r²SCAN run on MgN2Ti (space group Pmmn) finished: formation energy = -1.27 eV per atom
HSE06 run on Ni3YZn2 (space group P6/mmm) finished: lowest q = 0 optical phonon frequency ν_opt (minus sign if imaginary) = -59.81 1/cm
r²SCAN run on Br3CdCl3RbSb (space group P1), -0.8% [100] uniaxial strain finished: unit cell dimension a = 6.972 Å, unit cell dimension b = 7.070 Å, cell length c = 7.389 Å, density ρ = 3.480 g/cm³, ⟨d_NN⟩ = 2.759 Å, shortest Sb–neighbor distance in the first coordination shell = 2.649 Å
LDA+U+SOC run on GdHS (space group P63/mmc) finished: calculated energy band gap = 1.43 eV
r²SCAN run on AgHfPdZn (space group F-43m) finished: density ρ = 11.42 g/cm³, ⟨d_NN⟩ = 2.786 Å, unit cell dimension a = 6.435 Å, average Zn-site bond length (8 nearest neighbors) = 2.786 Å
r²SCAN run on Sn2YZn (space group P4/mmm) finished: volume per atom = 23.2 A^3/atom
r²SCAN run on NaZnAsO4 (space group I-4) finished: volume per atom = 14.2 A^3/atom
MVS run on TiPtS2Te2 (space group P3m1) finished: magnetization M = 0.03 μ_B/atom